Relaxed structures from a DFT study of Ni on Al's site in GaAl3P4 (P-43m)

They can include metastable forms and reference structures, such as a clean host or a free molecule. Learned potentials proposed many of the starting structures, and made any amorphous part.

A periodic cell (Al17Ga6NiP24, charge +1), relaxed in DD-RSH-CAM:
48
Lattice="-5.4726 -5.4726 5.4726 -5.4726 5.4726 5.4726 -5.4726 0 -10.9453" pbc="T T T"
P -6.872 -1.334 -9.541
P -6.974 1.476 -6.839
P -9.617 4.133 -6.789
Al -8.154 -2.707 -5.538
Ga -5.443 0.068 -5.519
Ga -10.964 -0.059 -5.418
Al -8.286 2.772 -5.402
P -6.831 -1.338 -4.151
P -9.469 -4.002 -4.101
P -9.62 1.366 -4.079
P -12.312 -1.455 -3.97
Al -8.219 -0.01 -2.788
Ni -10.957 -2.925 -2.74
Al -13.699 -0.011 -2.679
Al -2.745 -0.001 -2.735
Al -5.48 2.732 -2.732
Al -10.954 2.765 -2.732
P -9.608 -1.459 -1.493
P -4.108 -1.373 -1.38
P -12.294 1.368 -1.393
P -6.874 1.358 -1.392
P -9.563 4.143 -1.398
Ga -10.945 -0.053 -0.055
Al -8.202 -2.761 -0.038
Ga -5.503 -0.007 -0.01
Al -8.219 2.745 -0.016
P -9.572 1.347 1.333
P -9.57 -4.076 1.363
P -12.31 -1.373 1.37
P -6.875 -1.378 1.356
P -4.162 1.377 1.381
P -6.857 4.101 1.378
Al -5.485 -2.738 2.732
Al -13.64 0.028 2.726
Al -8.219 0.001 2.741
Al -2.796 0.03 2.745
Al -10.93 2.739 2.698
Al -5.515 2.739 2.776
P -6.866 -4.07 4.113
P -9.566 -1.382 4.12
P -4.122 -1.374 4.105
P -12.281 1.374 4.095
P -6.864 1.346 4.15
Ga -5.525 -5.407 5.52
Al -8.237 -2.76 5.515
Ga -10.934 -0.003 5.484
Al -8.221 2.749 5.491
P -9.564 1.362 6.867

A periodic cell (Al17Ga6NiP24, charge +1), relaxed in DD-RSH-CAM:
48
Lattice="-5.4726 -5.4726 5.4726 -5.4726 5.4726 5.4726 -5.4726 0 -10.9453" pbc="T T T"
P -6.858 -1.341 -9.556
P -6.966 1.399 -6.778
Al -8.166 -2.716 -5.521
Ga -5.456 0.032 -5.488
Ga -10.935 -0.021 -5.448
Al -8.276 2.772 -5.421
P -9.478 -4.072 -4.152
P -6.838 -1.36 -4.124
P -9.607 1.373 -4.076
Al -8.2 0.006 -2.771
Ni -10.951 -2.885 -2.745
Al -2.743 -0.006 -2.733
Al -5.472 2.727 -2.732
Al -10.958 2.76 -2.736
P -9.552 -1.365 -1.377
P -4.103 -1.38 -1.374
P -12.305 1.374 -1.396
P -6.864 1.372 -1.379
P -9.577 4.127 -1.392
Al -8.2 -2.766 -0.007
Ga -10.979 -0.015 -0.018
Ga -5.489 -0.006 -0.012
Al -8.225 2.747 -0.015
P -9.57 -4.093 1.375
P -12.315 -1.377 1.381
P -6.865 -1.368 1.364
P -9.574 1.363 1.356
P -4.14 1.369 1.375
P -6.858 4.091 1.378
Al -5.497 -2.739 2.734
Al -13.662 0.015 2.732
Al -8.223 -0.005 2.739
Al -2.775 0.016 2.733
Al -10.944 2.739 2.724
Al -5.496 2.732 2.754
P -6.864 -4.089 4.106
P -9.578 -1.373 4.11
P -4.121 -1.375 4.101
P -12.303 1.371 4.096
P -6.866 1.356 4.125
P -4.133 4.112 4.118
Ga -5.496 -5.438 5.488
Al -8.238 -2.761 5.485
Ga -10.951 -0.003 5.483
Al -8.215 2.746 5.492
P -6.894 -1.371 6.873
P -9.584 1.379 6.855
Al -8.244 0.012 8.238

A periodic cell (Al17Ga6NiP24, net moment 3 μB), relaxed in HSE06:
48
Lattice="-5.4726 -5.4726 5.4726 -5.4726 5.4726 5.4726 -5.4726 0 -10.9453" pbc="T T T"
Al -8.195 0.016 -8.215
P -6.811 1.406 -6.874
P -9.569 -1.363 -6.847
Ga -10.949 -5.454 -5.455
Al -8.225 -2.732 -5.46
Ga -10.938 -0.015 -5.459
Ga -5.464 0.014 -5.489
Al -8.198 2.743 -5.482
P -9.622 -4.055 -4.058
P -12.272 -1.411 -4.059
P -6.843 -1.36 -4.113
P -9.571 1.373 -4.109
Ni -10.951 -2.736 -2.73
Al -13.668 -0.013 -2.73
Al -8.225 -0.012 -2.745
Al -2.734 0.001 -2.738
Al -10.951 2.734 -2.735
Al -5.481 2.736 -2.732
P -6.84 -4.102 -1.373
P -15.051 -1.36 -1.359
P -9.62 -1.411 -1.411
P -4.102 -1.372 -1.374
P -12.326 1.373 -1.361
P -6.854 1.359 -1.373
P -9.575 4.099 -1.371
Al -8.224 -2.742 -0.017
Ga -10.953 -0.016 -0.016
Ga -5.476 -0.005 -0.003
Al -8.208 2.733 0.001
P -9.578 -4.099 1.373
P -12.326 -1.36 1.376
P -6.854 -1.376 1.361
P -1.374 -1.372 1.368
P -9.576 1.357 1.36
P -4.107 1.369 1.369
P -6.839 4.099 1.371
Al -5.47 -2.736 2.731
Al -13.701 0.019 2.739
Al -8.21 -0.005 2.736
Al -10.946 2.735 2.725
Al -5.472 2.735 2.747
P -6.841 -4.099 4.102
P -9.568 -1.378 4.11
P -6.841 1.357 4.111
Al -8.194 -2.739 5.489
Ga -10.942 -0.002 5.47
Al -8.212 2.731 5.471
P -9.568 1.359 6.846

A periodic cell (Al17Ga6NiP24, charge -1, net moment 2 μB), relaxed in HSE06:
48
Lattice="-5.4726 -5.4726 5.4726 -5.4726 5.4726 5.4726 -5.4726 0 -10.9453" pbc="T T T"
P -6.89 1.34 -6.865
Ga -5.503 0.009 -5.503
Al -8.207 2.717 -5.492
Ga -10.919 -5.448 -5.438
Al -8.231 -2.765 -5.443
Ga -10.959 -0.035 -5.434
P -9.626 -4.046 -4.052
P -6.839 -1.373 -4.106
P -9.575 1.373 -4.101
P -12.257 -1.429 -4.049
Al -13.644 -0.028 -2.753
Al -8.189 0.019 -2.736
Al -2.744 0.012 -2.745
Al -10.95 2.731 -2.736
Ni -10.953 -2.751 -2.624
P -15.046 -1.355 -1.366
P -4.101 -1.373 -1.378
P -9.543 -1.35 -1.42
P -12.32 1.374 -1.364
P -6.819 1.399 -1.375
P -9.573 4.11 -1.382
Al -8.217 -2.71 -0.036
Ga -10.918 -0.018 -0.038
Ga -5.468 0.007 -0.002
Al -8.209 2.749 -0.007
P -9.576 -4.094 1.345
P -12.311 -1.367 1.35
P -6.84 -1.374 1.368
P -1.376 -1.368 1.373
P -9.572 1.373 1.363
P -4.102 1.372 1.374
P -6.839 4.107 1.374
Al -5.48 -2.753 2.743
Al -10.929 -2.715 2.72
Al -13.703 0.018 2.691
Al -8.199 0.011 2.735
Al -10.951 2.732 2.73
Al -2.763 -0.024 2.756
Al -5.465 2.741 2.751
P -6.852 -4.115 4.11
P -9.553 -1.37 4.106
P -4.121 -1.4 4.115
P -12.32 1.359 4.092
P -6.832 1.365 4.115
Al -8.176 -2.719 5.505
Ga -10.94 0.001 5.464
Al -8.204 2.735 5.475
P -9.568 1.359 6.847

A periodic cell (Al17Ga6NiP24, charge +1, net moment 2 μB), relaxed in DD-RSH-CAM with forces of up to 0.13 eV/Å left:
48
Lattice="-5.4726 -5.4726 5.4726 -5.4726 5.4726 5.4726 -5.4726 0 -10.9453" pbc="T T T"
P -6.905 1.406 -6.865
P -9.573 -1.384 -6.836
Al -8.185 -2.74 -5.487
Ga -10.932 -0.032 -5.453
Ga -5.44 0.022 -5.511
Al -8.242 2.753 -5.47
P -9.531 -4.103 -4.123
P -6.833 -1.357 -4.129
P -9.589 1.369 -4.099
Al -8.172 0.033 -2.777
Ni -10.866 -2.718 -2.713
Al -2.74 -0.008 -2.737
Al -10.951 2.745 -2.744
P -4.103 -1.378 -1.378
P -12.312 1.37 -1.39
P -6.838 1.38 -1.38
P -9.567 4.104 -1.397
P -9.474 -1.3 -1.31
Al -8.17 -2.773 0.013
Ga -10.982 0.007 0.004
Ga -5.481 -0.008 -0.007
Ga -0.04 0.011 0.013
Al -8.21 2.742 -0.014
P -9.569 -4.097 1.367
P -12.315 -1.384 1.367
P -6.844 -1.375 1.377
P -1.391 -1.373 1.377
P -9.557 1.367 1.366
P -4.132 1.36 1.377
P -6.854 4.088 1.381
Al -10.934 -2.739 2.731
Al -5.479 -2.744 2.743
Al -13.668 -0.001 2.723
Al -8.214 -0.017 2.743
Al -2.759 0.001 2.721
Al -10.938 2.742 2.722
Al -5.491 2.724 2.753
P -6.86 -4.092 4.104
P -9.574 -1.38 4.106
P -6.864 1.349 4.125
P -12.303 1.366 4.083
P -4.13 4.107 4.114
Al -8.24 -2.766 5.48
Ga -10.95 -0.011 5.475
Al -8.225 2.73 5.481
P -6.901 -1.402 6.882
P -9.586 1.368 6.852
Al -8.242 0.003 8.232

A periodic cell (Al17Ga6NiP24, net moment 3 μB), relaxed in DD-RSH-CAM with forces of up to 0.15 eV/Å left:
48
Lattice="-5.4726 -5.4726 5.4726 -5.4726 5.4726 5.4726 -5.4726 0 -10.9453" pbc="T T T"
P -9.574 -1.38 -6.832
P -6.931 1.289 -6.764
Ga -10.919 -5.455 -5.47
Al -8.213 -2.761 -5.465
Ga -10.949 -0.011 -5.463
Ga -5.418 -0.021 -5.457
Al -8.236 2.769 -5.455
P -9.581 -4.096 -4.085
P -6.855 -1.377 -4.099
P -9.581 1.364 -4.092
P -12.306 4.104 -4.106
Ni -10.977 -2.757 -2.713
Al -5.466 -2.734 -2.732
Al -8.217 -0.008 -2.726
Al -2.724 0.005 -2.734
Al -10.953 2.737 -2.729
Al -5.476 2.731 -2.748
P -6.847 -4.095 -1.377
P -9.578 -1.386 -1.372
P -4.09 -1.371 -1.376
P -12.316 1.373 -1.373
P -6.844 1.371 -1.38
P -9.554 4.098 -1.387
Al -8.202 -2.712 -0.012
Ga -10.919 -0.002 -0.015
Ga -5.473 -0.003 -0.007
Al -8.201 2.735 -0.002
P -9.554 -4.092 1.371
P -12.306 -1.371 1.366
P -6.841 -1.368 1.376
P -9.57 1.384 1.375
P -4.106 1.379 1.362
P -6.842 4.103 1.368
Al -5.481 -2.733 2.735
Al -13.676 0.015 2.709
Al -8.211 0.002 2.73
Al -2.76 -0.021 2.699
Al -5.479 2.733 2.734
P -6.843 -4.092 4.105
P -9.58 -1.374 4.085
P -6.85 1.369 4.101
Al -8.213 -2.721 5.464
Ga -10.941 0.008 5.466
Al -8.203 2.74 5.475
P -6.88 -1.373 6.846
P -9.575 1.387 6.848
Al -8.209 0.01 8.199
P -9.579 -1.372 9.556

A periodic cell (Al17Ga6NiP24, charge -1, net moment 2 μB), relaxed in DD-RSH-CAM:
48
Lattice="-5.4726 -5.4726 5.4726 -5.4726 5.4726 5.4726 -5.4726 0 -10.9453" pbc="T T T"
Al -8.227 -0.021 -8.189
P -6.911 1.312 -6.8
Al -8.212 -2.762 -5.459
Ga -10.959 -0.011 -5.456
Ga -5.496 -0.011 -5.468
Al -8.218 2.72 -5.471
P -9.57 -4.09 -4.1
P -12.296 -1.378 -4.095
P -6.847 -1.386 -4.081
P -9.58 1.377 -4.088
Ni -10.969 -2.777 -2.67
Al -5.479 -2.739 -2.724
Al -8.203 0.012 -2.723
Al -2.735 0.006 -2.739
Al -10.953 2.733 -2.732
P -6.855 -4.106 -1.372
P -9.545 -1.352 -1.387
P -4.098 -1.37 -1.373
P -12.315 1.374 -1.375
P -6.824 1.397 -1.376
P -9.572 4.109 -1.381
Al -8.216 -2.706 -0.016
Ga -16.384 0.008 0.012
Ga -10.917 -0.008 -0.024
Ga -5.467 0.009 0.003
Al -8.21 2.749 -0.008
P -9.565 -4.1 1.362
P -12.308 -1.376 1.358
P -6.841 -1.368 1.382
P -1.374 -1.368 1.374
P -9.573 1.389 1.375
P -4.09 1.376 1.372
P -6.84 4.103 1.371
Al -10.931 -2.723 2.719
Al -5.481 -2.744 2.748
Al -13.688 0.007 2.697
Al -8.205 0.018 2.736
Al -5.461 2.742 2.736
P -6.851 -4.109 4.108
P -9.562 -1.37 4.093
P -4.114 -1.397 4.111
P -6.837 1.385 4.098
Al -8.185 -2.709 5.489
Ga -10.941 0.005 5.465
Al -8.202 2.741 5.476
P -9.575 1.38 6.848
Al -8.183 -0.009 8.181
P -9.56 -1.37 9.56
